First-principles data

Compound	Case	Functional	Remark	¹⁷O quadrupolar coupling constant C_Q [MHz]
InGaZnO4 (amorphous)	O atom (bonded to 1 In, 1 Ga and 2 Zn; to 1 In, 2 Ga and 1 Zn without the defect; 3.55 Å from the defect) at interstitial H (charge +1; as a hydroxyl; nearest metals Ga at 2.5 Å, In at 2.6 Å, In at 2.7 Å, In at 2.9 Å and Ga at 2.9 Å)	HSE06 on r2SCAN geometries	such values missed their lab check; a learned potential made the glass; includes a lasting rearrangement of the glass; the sign means little, as η is near 1	2.61